Computed values

r2SCAN+rVV10 predicts that vacancy-compensated Ba-doped HfO2 (monoclinic, P21/c) with 6.25% Ba on cation sites and 3.12% vacancies on O sites (+2% biaxial strain relative to the polar phase's (001) plane, lowest-energy orientation for this phase, one Hf30Ba2O62 SQS cell) (remark: the monoclinic phase is strongly distorted) has a d_mean(Hf), bond length of 2.114 angstrom.